Compound & Symmetry & Method & E$_{f}$ [eV/atom] \\
\hline
MgVBr$_{6}$ & R-3, rhombohedral & GGA-PBEsol & -1.12 \\